BeMgZn2S4 (space group P-42m) by r2SCAN+D4 → computed band gap E_g 3.57 eV